First-principles data

Calculations on a surface In atom (bonded to 5 O, and to F of the adsorbate; 1.0 Å below the adsorbate-free surface's top heavy atom; one of 2 alike) beside intact adsorbed MoF6 on bare bixbyite In2O3(111) (coverage 0.56 per nm²) with r2SCAN on r2SCAN+rVV10 geometries (remark: partly dissociated, with a bond stretched by over 18%; at best metastable, as a reacted form is lower; a bond of the surface opens) yield a Bader atomic charge q(In) in the electronic ground state of 1.97 e, an In Bader charge (core-hole state, incl. hole charge) of 2.42 e and a max–min spread in initial-state In 3d5/2 chemical shifts among like atoms of 0.11 eV.
With DFT (r2SCAN), we obtain for a Ga atom (bonded to 4 O; 3.60 Å from the defect) at an O vacancy with one H 2.3 Å away (charge -1; as H on metal; the missing O was bonded to 2 In and 1 Zn; the metals nearest to the vacant site are In at 1.6 Å, In at 1.8 Å, Zn at 2.3 Å, Zn at 2.8 Å and Zn at 3.3 Å) in amorphous oxide with a metal composition of In:Ga:Zn = 2:1:2 (remark: such values missed their lab check; a learned potential made the glass; metals trap two of the electrons, and in HSE06 such forms are almost never as stable as charge +1) a ⁷¹Ga quadrupole coupling C_Q (eQV_zz/h) of 30.1 MHz and an asymmetry ηQ of the quadrupole coupling tensor of 0.19.
With optB88-vdW on rev-vdW-DF2 geometries, we obtain for an ordered monolayer of the carboxylic acid C12H24O3 (R-COOH → RCOO* + ½ H2, R = 11-hydroxyundecyl) on clean Ir(111) (Γ = 4.49 molecules nm⁻², 2/cell) (remark: not checked against measurements; a thicker slab probably binds a little more strongly) an energy change per molecule on reaction of the gas with the uncoated surface (negative if energy is released) of -2.15 eV.
With DD-PBE0 on HSE06 geometries, we obtain for the (B_C–S_C) defect complex in 4H-silicon carbide (4H polytype, charge 0, spin 1/2, on the hexagonal site of C and the quasi-cubic site of C, about C1 symmetry, nucleus: C with 4 Si at 1.88 to 1.89 Å, 3.56 Å from the atom with the most spin) (remark: probably depends on the cell's size) a carbon-13 contact hyperfine coupling of 28.5 MHz, a b(¹³C) (where A∥ = a + 2b) of 0.15 MHz and an atomic spin population (Voronoi partitioning) of 0.005 electrons.
With DFT (r2SCAN), we obtain for tetragonal MoSi₂(110) ∥ wurtzite AlN(0001̄) (N-terminated) coincidence interface with Sb on an Si site (area per solute 0.71 nm², supercell with 4:9 surface cells, rotation angle 0.1°, in-plane strains in AlN of -2.8% and -3.1%) (remark: not checked against measurements; an idealized interface, with no sites tried inside the AlN) a segregation energy at the most stable site, relative to a substitutional site in bulk MoSi₂ (negative = favorable segregation) of -1.16 eV.
With r2SCAN+rVV10, we obtain for one Cl2 molecule in amorphous GeSe2 (at one cell's lowest site, centred 2.97 Å from the nearest atom of the undisturbed glass, closest contact Cl to Se 2.90 Å, at rest) (remark: a learned potential made the glass; for the intact gas, which may also react with the glass) an atoms-in-molecules (AIM) net molecular charge of -0.21 e, a molecular bond length of 2.068 angstrom, a largest shift in position of a host atom of 0.42 angstrom and a ΔE_strain of the amorphous host of 0.21 eV.
Calculations on an O vacancy near the a-HfO₂/monolayer-MoS₂ interface (6.1 Å into the amorphous HfO2 from interface 1, total charge +2, reaction: H in the O vacancy + H on a nearby anion → the vacancy + H2) with r2SCAN+rVV10 (remark: one path at one site in one model; the products have a lower arrangement; not checked against measurements) yield a reverse reaction barrier of 0.08 eV.
With r2SCAN+rVV10, we obtain for a Si atom (in a molecule with no bond to the surface; bonded to N and 3 C) of intact adsorbed SiMe3(NH2) on α-cristobalite SiO₂(101) with 4.9 Q³ silanols/nm² (adsorbed at a surface density of 0.61 × 10¹⁴ per cm²) an internuclear distance of the silicon-nitrogen bond of 1.77 angstrom, a shortest Si–C bond length of 1.86 angstrom, a maximum Si–C bond length of 1.87 angstrom and a height relative to the topmost heavy atom of the surface before adsorption of 2.5 angstrom.
With RPBE//rev-vdW-DF2, we obtain for the CCCHCHO adsorbate on Rh(100) (remark: the same calculation in rev-vdW-DF2 missed its lab check) a formation energy referenced to gas-phase CH₄, H₂O and H₂ of 6.02 eV.
Calculations on tetragonal (P42/nmc) ZrO2 with Mg on 6.25% of the cation sites and Ta on 12.5% of the cation sites (stress-free, one quasi-random Zr26Ta4Mg2O64 cell) with DFT (PBEsol) (remark: the same calculation in r2SCAN+rVV10 missed its lab check) yield an energy relative to the polar orthorhombic Pca2_1 phase of 24.6 meV per formula unit.
Calculations on the polar Pca2₁ phase of ZrO₂ with 6.25 cat.% Al and 6.25 cat.% Ta ((001)-oriented film at 0% epitaxial strain, biaxial, one Zr₂₈Al₂Ta₂O₆₄ special quasirandom structure, uniform switching in which polar layers become spacers and vice versa) with DFT (PBEsol) (remark: not checked against measurements) yield a polarization switching barrier of 29.7 meV per formula unit, a relative energy of the reversed state (initial state = 0, dopants not redistributed) of 8.3 meV per formula unit and a spontaneous polarisation along c, taken as half the switched charge of 47.9 μC/cm2.
With r2SCAN on r2SCAN+rVV10 geometries, we obtain for the reaction La-O + H2S → La-SH + H-O of one molecule with one La-O bond in amorphous La₂Si₂O₇ network (single reaction site chosen for low ETS and low E_product, 2.64 Å bond, first shell of attacked La: 9 O, of leaving O: 3 La, θ at O = 95° and 138° relative to the bond) (remark: barely checked against measurements; a learned potential made the glass; other bonds change too; probably about 0.2 eV too low, to judge by coupled cluster on molecules; the search is unsure in glasses with a metal; the attacked bond doesn't fully break) a barrier height ΔE‡ relative to the infinitely separated molecule and glass of -0.06 eV and an energy barrier relative to the most stable pre-reaction complex at the bond of 0.18 eV.
Calculations on the etch step (*N)SiF3 + FNO(g) → *N(NO) + SiF4(g) (FNO breaking the last Si-N back bond; once the site has reacted with 2 HF) on (0001)-oriented β-Si₃N₄ covered by NH₂ and NH species at respective areal densities of 6.0 and 6.0 per nm² (computational cell spanning 1.50 nm² in the surface plane) with HSE06-D3(BJ)//r2SCAN+rVV10 (remark: r2SCAN+rVV10 missed its lab check on barriers; a lower path may exist) yield an activation energy from the adsorbed state of 0.60 eV, an energy of the transition state with respect to the infinitely separated reactants of 0.22 eV and a reverse activation energy from an intermediate of 1.87 eV.
With rev-vdW-DF2, we obtain for Al(C₂H₅)₂(ads) on Ni₂Al₃(101̄1) with Al termination a Bader charge on the adsorbate (net) of -0.39 e, a work function change upon adsorption at one adsorbate per 1.21 nm² of -0.12 eV and a maximum harmonic vibrational wavenumber of the adsorbate of 2999 cm-1.
With DFT-LDA, we obtain for a bilayer of GaSe-type GaInS2 (S-Ga-In-S from the bottom) on GaSe-type GaInS2 (S-In-Ga-S from the bottom) midway between AbbA BaaB and AbbA CbbC stacking (stacking order: bottom → top, anions: uppercase) (remark: not checked against measurements) an energy relative to AbbA BaaB stacking of 15.86 meV per unit cell and a perpendicular distance between facing atomic planes of neighbouring layers of 3.081 angstrom.
With hybrid DFT (HSE06), we obtain for the (Au_Si–In_Si) defect complex in diamond cubic silicon (charge 0, spin 1, about C3v symmetry, nucleus: Si with 4 Si at 2.35 to 2.36 Å, 5.93 Å from the atom with the most spin, mean of 6 alike) (remark: the ground state is unsure) an atomic spin population (Voronoi partitioning) of 0.030 electrons, an integrated s spin density inside the atomic PAW sphere of 0.002 electrons, a Np↑ − Np↓ in the atom's PAW sphere of 0.012 electrons and an atomic d spin population ρd (PAW sphere) of 0.001 electrons.
With r2SCAN+rVV10, we obtain for the reaction AsH2* → AsH* + H* (decomposition of an adsorbed fragment; the group's H moves to a surface Sb atom that is three or more bonds from its site, and its As atom bonds to a surface Ga atom that is two bonds from its site) at two bonded surface atoms (Ga-AsH2 and Sb-H) on otherwise uncovered (110) surface of GaSb (cell cross-section 1.58 nm² parallel to the surface) (remark: the surface rearranged as it relaxed) an E_ZPE(TS) − E_ZPE(initial state) of -0.09 eV and a ZPE correction to the reaction energy of -0.02 eV.
Calculations on the (B_Ga–V_N) defect complex in wurtzite gallium nitride (No. 186) (charge +1, C3v symmetry, local vibrational mode: the highest of 5, 2-fold degenerate) with DFT (r2SCAN) yield a harmonic frequency ω of 920 cm-1, a harmonic frequency from the reduced set of displacements used to compare functionals of 928 cm-1 and a harmonic wavenumber ν̃ after ¹¹B → ¹⁰B isotope substitution of the defect boron atom of 951 cm-1.
Calculations on the bond-breaking step CH₂N(CH₂)CH₂* → CH₂NCH₂* + CH₂* on η2-CuAl(001) (b < c < a) terminated in Al/Cu with r2SCAN+rVV10//rev-vdW-DF2 (remark: the same calculation in rev-vdW-DF2 missed its lab check; a much lower path may exist) yield an ETS − EIS, with the adsorbed reactant as initial state of 1.77 eV.
Calculations on an O atom (bonded to 2 In and 2 Ga; 3.84 Å from the defect) at an O vacancy with one H 3.4 Å away (charge +1; as H on metal; the missing O was bonded to 1 In and 3 Ga; the metals nearest to the vacant site are Ga at 1.8 Å, Ga at 2.0 Å, Ga at 2.2 Å, In at 2.7 Å and Ga at 3.3 Å) in amorphous In-Ga oxide (In:Ga = 1:2) with DFT (r2SCAN) (remark: such values missed their lab check; a learned potential made the glass) yield a NQCC C_Q for ¹⁷O of -1.52 MHz and an asymmetry ηQ of the quadrupole coupling tensor of 0.61.
With HSE06 on r2SCAN geometries, we obtain for an O atom (bonded to 1 In and 3 Zn; 2.74 Å from the defect) at an O vacancy holding one H (charge -1; as H on metal; the missing O was bonded to 4 Zn; nearest metals Zn at 1.8 Å, Zn at 1.8 Å, Zn at 2.0 Å, Zn at 2.1 Å and Zn at 2.9 Å) in In-Zn-O in the amorphous phase (In:Zn at. ratio 1:2) (remark: such values missed their lab check; a learned potential made the glass; it may ionize in a larger cell; metals trap two of the electrons, and in HSE06 such forms are almost never as stable as charge +1) a NQCC C_Q for ¹⁷O of 1.46 MHz.
Calculations on the aqueous cleavage of the Sn-O bond of Sn(OH)3-OZn(OH)(H2O)2 (a cluster model of an oxide of In, Ga, Zn or Sn, such as IGZO or ITO) by oxalic acid (plus 3 explicit H2O, etchant conc. 1 M, route beginning with attachment of the incoming group to the metal) with ωB97M-V/SMD//B3LYP-D4 (remark: this method missed its lab check; includes the metal's uptake of water; the metal may hold too few waters; forms with a further bridge, which can be much lower, were left out) yield a relative electronic energy of the product complex (separated reactants set to zero) of -240.7 kJ mol⁻¹.
With ωB97M-V/SMD//B3LYP-D4 with 12 explicit outer waters plus a DLPNO-CCSD(T) correction found without them, we obtain for the aqueous half-reaction [TeOF2(OH)3]⁻ + 2 H⁺ + 2 e⁻ ⇌ [TeF2(OH)3]⁻ + H2O (remark: the method's mean absolute error on like measurements is 0.08 V) an E° vs SHE of 1.00 V.
With hybrid DFT (HSE06), we obtain for substitutional Cu on an In site near the amorphous HfO₂/amorphous In₃GaZn₂O₈ interface (0.6 Å into the amorphous In3GaZn2O8 from interface 2, at a site bonded to 6 O, Fermi level at the VBM of amorphous In3GaZn2O8, against fcc Cu and tetragonal In) (remark: one site in one model; not converged with the cell's size; a hybrid's energy for a metal is a doubtful reference; not checked against measurements) a defect formation energy in charge state 0 of 3.74 eV.
With HSE06 (relaxed in HSE06), we obtain for O_i in a-Ga-Zn-O (Ga:Zn = 1:1) (site average) (remark: a learned potential made the glass; not checked against measurements, and a related check on crystals missed; the RPA puts such levels lower in energy) a (2−/0) charge transition level below the CBM of 1.46 eV.
Calculations on CN adsorbed on (110)-oriented, Al/Co-terminated CoAl after prior adsorption of 4.4 N atoms per nm² (0.91 nm² of surface per periodic cell) with optB88-vdW//rev-vdW-DF2 (remark: the same calculation in rev-vdW-DF2 missed its lab check on clean surfaces) yield a formation energy referenced to gas-phase CH₄, NH₃ and H₂ of 1.82 eV and a shift in adsorption energy vs. the clean surface (positive if weaker) of 0.24 eV.
Calculations on an In atom (bonded to 5 O; 2.65 Å from the defect) at interstitial H (charge +1; as a hydroxyl; nearest metals Zn at 2.4 Å, In at 2.6 Å, In at 2.7 Å, In at 2.8 Å and Zn at 2.8 Å) in In-Zn-O in the amorphous phase (In:Zn at. ratio 5:1) with LAK on r2SCAN geometries (remark: such values missed their lab check, which had only other elements; a learned potential made the glass) yield an indium-115 quadrupolar coupling C_Q of -145 MHz.
With DFT (r2SCAN), we obtain for Sn at the coincidence-site interface formed by Ru(0001) and 3C-SiC(111) with Si termination (area per solute 0.76 nm², supercell with 4:3 surface cells, rotation angle 30°, in-plane strains in SiC of 1.4% and 1.4%) (remark: not checked against measurements; an idealized interface, with no sites tried inside the SiC) a solute segregation energy to the free Ru fracture surface relative to a substitutional site in bulk Ru (negative if bound) of -2.47 eV.
Calculations on a Cl atom (in Cl3Ta; bonded to Ta; accepting an H bond from N; Cl-Ta 2.39 Å; one of 2 alike) of the adsorbed product of the step N-TaCl4* + H → N-TaCl3* + HCl (earlier: TaCl5 binds at N-H and loses Cl as HCl) on θ-TaN(0001), with a full layer of NH in the places of the next N (adsorbed at a surface density of 1.12 × 10¹⁴ per cm²) with PBEsol ΔSCF on r2SCAN+rVV10 geometries (remark: its lab check passed, but had no case like this; an idealized termination; the program warned about the relaxation's electronic state; the slab is probably too thin, so it may be 0.4 eV off; the product may have lower forms) yield a Cl 2p3/2 binding energy (referenced to the Fermi level, calibrated to one measured line) of 198.07 eV.
Calculations on vacancy-mediated silicon diffusion in hafnium diboride (HfB₂) (No. 191) (at a Hf lattice site with a paired Hf vacancy, rich limits bounded by the pure elements or by spontaneously forming vacancies, no competing compounds included) with PBEsol on r2SCAN geometries (remark: the same calculation in r2SCAN missed its lab check; may not be converged with the cell's size; diffusion in real samples may be far faster) yield an activation energy of diffusion with equilibrium vacancies, Hf-rich of 9.06 eV and an activation energy of diffusion with equilibrium vacancies, B-rich of 5.83 eV.
Calculations on the point defect Cl_O in monoclinic zirconia (O site, CN = 3 (Zr), d_avg = 2.09 Å, M = 0 μB (q = +3), 1 μB (q = +2), metastable at q = +2) with hybrid DFT (HSE06) (remark: it has rearranged away from the named sites; the same atoms are lower as another defect; one charge is never the lowest (negative U); one vibration describes it poorly; from an extrapolated curve; such barriers missed their lab check, and real ones can be far lower) yield an electron capture barrier Eb (classical, CCD, initial charge state q = +3) of 0.11 eV and a Marcus barrier for electron capture in charge state +3 of 0.16 eV.
With TASK, we obtain for Ca substituting for Ga near the interface of Al₂O₃ on GaN(0001) (3.3 Å from the Al₂O₃/Ga-face GaN(0001) interface (interface 1), on the GaN side) (remark: one site in one model; involves a charge at which the stack's own anions bond to each other; the same calculation in HSE06 missed its lab check) a defect transition level (+1/-1) above EV of GaN of 0.13 eV.